DFT results

## silver thioarsenate (Ag<sub>3</sub>AsS<sub>4</sub>) (Pmn2<sub>1</sub>, No. 31)
HSE06 hybrid DFT results
computed smallest valence-to-conduction band separation at the same k-point: 1.75 eV

## Pb3GeTe4 (P4/mmm)
HSE06 hybrid DFT results
computed smallest valence-to-conduction band separation at the same k-point: 0.91 eV

## Mg2Al4Si5O18 (Cccm)
HSE06 hybrid DFT results
computed smallest valence-to-conduction band separation at the same k-point: 6.72 eV

## Y<sub>3</sub>BiS<sub>6</sub> (P2<sub>1</sub>/m, No. 11)
HSE06 hybrid DFT results
computed smallest valence-to-conduction band separation at the same k-point: 2.71 eV